With HSE06-D3(BJ)//r2SCAN+rVV10, we obtain for trichloro(cyclopentadienyl)hafnium adsorbed on a full inhibitor layer of bis(dimethylamino)dimethylsilane (bound by SiMe2(NMe2)2 + H* → SiC4H12N* + C2H7N; 2.1 per nm²), less one molecule per cell, on a-SiO2 with a surface OH coverage of 4.1 per nm² (slab cell with a surface area of 1.45 nm²) (remark: not checked against measurements; one patch of a glass that a learned potential made; the reference layer relaxed to a lower form; the slab has a lower form) a molecular adsorption energy (negative if bound) of -0.85 eV.

With HSE06-D3(BJ)//r2SCAN+rVV10, we obtain for H2 adsorbed on amorphous Si3N4 with 4.3 NH2 and 4.3 NH per nm², carrying the product of RuO4 → RuO4* (with new covalent bonds) (slab cell with a surface area of 1.16 nm²) (remark: not checked against measurements; one patch of a glass that a learned potential made; the precursor's own reaction is doubtful; the slab has a lower form) a molecular adsorption energy (negative if bound) of -0.10 eV.